In experiments on PbCl2 (Pnma), the shear modulus is 10.24 GPa (orthorhombic, 298 K, Hill average of single-crystal constants, Brillouin scattering elastic constants), the Poisson's ratio is 0.342 (orthorhombic, single crystal, 298 K, isotropic Hill average from single-crystal elastic constants, Brillouin scattering), the longitudinal speed of sound is 2.698 km/s (orthorhombic, single crystal, 298 K, isotropic Hill average from single-crystal elastic constants, Brillouin scattering) and the transverse speed of sound is 1.323 km/s (orthorhombic, 298 K, isotropic Hill average from single-crystal constants, Brillouin scattering elastic constants). With PBEsol, we obtain for cotunnite (PbCl₂) a modulus of rigidity (Hill average) of 10.47 GPa, a Hill-averaged Young's modulus of 28.03 GPa, a Poisson's ratio from the Hill-averaged bulk and shear moduli of 0.338, a longitudinal wave velocity of the polycrystalline aggregate of 2.665 km/s and a S-wave velocity of the polycrystalline material of 1.319 km/s.

Calculations on NbIn₃ (space group I4/mmm, No. 139) with PET-OMat-S (machine-learned potential) yield a modulus of rigidity (Hill average) of 40.86 GPa, a Hill-averaged Young's modulus of 106.1 GPa, a C11 of 137.6 GPa, a C12 of 92.30 GPa, a C13 of 42.13 GPa and a C33 of 161.4 GPa.

With SevenNet-0 (machine-learned potential), we obtain for WMnFeAl (space group F4̄3m, No. 216) a modulus of rigidity (Hill average) of 58.93 GPa, a Hill-averaged Young's modulus of 163.7 GPa, a C11 of 299.2 GPa, a C12 of 219.7 GPa, a C44 of 76.72 GPa and a Poisson's ratio from the Hill-averaged bulk and shear moduli of 0.389.

Calculations on BeZnSnPbP₄ (space group I4̄, No. 82) with PET-OMat-S (machine-learned potential) yield a modulus of rigidity (Hill average) of 39.66 GPa, a Hill-averaged Young's modulus of 98.84 GPa, a C11 of 100.1 GPa, a C12 of 46.34 GPa, a C13 of 47.61 GPa and a C33 of 101.1 GPa.

With PBEsol, we obtain for Cs₃RbCl₄ (space group Cmmm, No. 65) a modulus of rigidity (Hill average) of 6.98 GPa, a Hill-averaged Young's modulus of 18.14 GPa, a Poisson's ratio from the Hill-averaged bulk and shear moduli of 0.299, a longitudinal wave velocity of the polycrystalline aggregate of 2.723 km/s and a S-wave velocity of the polycrystalline material of 1.458 km/s.

With PET-OMat-S (machine-learned potential), we obtain for TiIr₅P (space group P4/mmm, No. 123) a modulus of rigidity (Hill average) of 127.1 GPa, a Hill-averaged Young's modulus of 328.9 GPa, a C11 of 412.3 GPa, a C12 of 194.1 GPa, a C13 of 190.2 GPa and a C33 of 420.6 GPa.

With Stillinger-Weber (force field), we obtain for Cd₃Zn₂Se₂Te₃ (space group R3m, No. 160) a modulus of rigidity (Hill average) of 23.90 GPa, a Hill-averaged Young's modulus of 61.93 GPa, a C11 of 83.49 GPa, a C12 of 34.06 GPa, a C13 of 32.57 GPa and a C33 of 89.85 GPa.

Calculations on Mn₃Fe₅ (space group R32, No. 155) with MEAM (force field) yield a modulus of rigidity (Hill average) of 68.79 GPa, a Hill-averaged Young's modulus of 179.1 GPa, a maximum zone-centre vibrational frequency of the computational cell of 292.9 cm^-1, a Poisson's ratio from the Hill-averaged bulk and shear moduli of 0.301, a longitudinal wave velocity of the polycrystalline aggregate of 5.665 km/s and a S-wave velocity of the polycrystalline material of 3.020 km/s.

With MACE-MPA-0 (machine-learned potential), we obtain for La₂Zn₃InAl₄ (space group Amm2, No. 38) a modulus of rigidity (Hill average) of 43.10 GPa, a Hill-averaged Young's modulus of 107.9 GPa, a Poisson's ratio from the Hill-averaged bulk and shear moduli of 0.252, a longitudinal wave velocity of the polycrystalline aggregate of 4.877 km/s, a S-wave velocity of the polycrystalline material of 2.810 km/s and a Debye temperature ΘD from the average sound velocity of 335.7 K.

Calculations on Y3HfO (space group Pm-3m) with SevenNet-l3i5 (machine-learned potential) yield a modulus of rigidity (Hill average) of 26.83 GPa, a Hill-averaged Young's modulus of 73.12 GPa, a C11 of 115.5 GPa, a C12 of 75.29 GPa, a C44 of 32.53 GPa and a Poisson's ratio from the Hill-averaged bulk and shear moduli of 0.363.

Calculations on Ti₃MoGa₂ (space group P4/mmm, No. 123) with PET-MAD-S 1.6 (machine-learned potential) yield a modulus of rigidity (Hill average) of 37.07 GPa, a Hill-averaged Young's modulus of 100.9 GPa, a C11 of 159.3 GPa, a C12 of 126.1 GPa, a C13 of 87.91 GPa and a C33 of 171.2 GPa.

Calculations on InAl₂P₂N (space group Imm2, No. 44) with PET-OMAD-S (machine-learned potential) yield a modulus of rigidity (Hill average) of 45.95 GPa, a Hill-averaged Young's modulus of 118.9 GPa, a Poisson's ratio from the Hill-averaged bulk and shear moduli of 0.294, a Vickers hardness (empirical model) of 6.938 GPa, a longitudinal wave velocity of the polycrystalline aggregate of 6.508 km/s and a S-wave velocity of the polycrystalline material of 3.515 km/s.

Calculations on Ti₄TaV₃C₄ (space group R3m, No. 160) with PET-OMAD-S (machine-learned potential) (remark: doubtful: the cell is unstable against strain in DFT) yield a modulus of rigidity (Hill average) of 33.89 GPa, a Hill-averaged Young's modulus of 95.32 GPa, a C11 of 259.0 GPa, a C12 of 141.0 GPa, a C13 of 104.1 GPa and a C33 of 308.9 GPa.

With MACE-MPA-0 (machine-learned potential), we obtain for MoZn₄ (space group Im3̄m, No. 229) a modulus of rigidity (Hill average) of 16.63 GPa, a Hill-averaged Young's modulus of 45.95 GPa, a C11 of 69.23 GPa, a C12 of 62.67 GPa, a C44 of 41.04 GPa and a Poisson's ratio from the Hill-averaged bulk and shear moduli of 0.382.

Calculations on K₃AgCl₄ (space group Cmmm, No. 65) with PBEsol yield a modulus of rigidity (Hill average) of 8.10 GPa, a Hill-averaged Young's modulus of 21.06 GPa, a Poisson's ratio from the Hill-averaged bulk and shear moduli of 0.299, a longitudinal wave velocity of the polycrystalline aggregate of 3.184 km/s and a S-wave velocity of the polycrystalline material of 1.705 km/s.

With PET-OMAD-S (machine-learned potential), we obtain for Ga₅PAsSb₃ (space group Imm2, No. 44) a modulus of rigidity (Hill average) of 30.67 GPa, a Hill-averaged Young's modulus of 77.75 GPa, a Poisson's ratio from the Hill-averaged bulk and shear moduli of 0.268, a Vickers hardness (empirical model) of 4.631 GPa, a longitudinal wave velocity of the polycrystalline aggregate of 4.253 km/s and a S-wave velocity of the polycrystalline material of 2.395 km/s.